Q: What does AM05+SOC give for B2 AuMg?
A: The density of electronic states g(E) within roughly 0.2 eV on either side of the Fermi level is 0.286 states/eV per atom and the mean Fermi speed is 12.94 10⁵ m/s.

Task: estimate the GGA-PBEsol result for Si1 Ti1 Zr1 [I4/mmm, tetragonal] (+1.2% biaxial strain parallel to (001)).
Answer: density of electronic states g(E) within roughly 0.2 eV on either side of the Fermi level 0.953 states/eV per atom, total energy per atom referenced to zero strain 4.399 meV per atom and average of the two in-plane principal stresses (tension taken as positive) 3.293 GPa